Task: estimate the r²SCAN result for W3NbC3N (space group Pmm2, #25).
Answer: mean atomic volume 10.5 A^3/atom

Task: estimate the r²SCAN result for ordered CdSe0.5S0.5 (space group Pna21, #33).
Answer: mean atomic volume 27.1 A^3/atom